Simulation summary

* Ti7Rh(100) surface (Immm), slab thickness = 6.1 Å: r²SCAN theoretical band gap 0.0 eV
* PtCu3 (R-3m): N12 theoretical band gap 0.0 eV [lab value: PtCu3 (disordered fcc (A1), Fm-3m): band gap = 0 eV (metallic, no gap)]